Calculated properties

| Crystal | Case | Functional | Longest Mo-C bond length within the adsorbate [Å] | Longest C-C bond length within the adsorbate [Å] | Mo-H bond length within the adsorbate [Å] |
|---|---|---|---|---|---|
| MoH2Cp2 adsorbed on Si-terminated tetragonal MoSi2(112) precovered with 4.8 CH3 per nm² | in-plane cell area 1.65 nm² | rev-vdW-DF2 | 2.34 | 1.44 | 1.69 |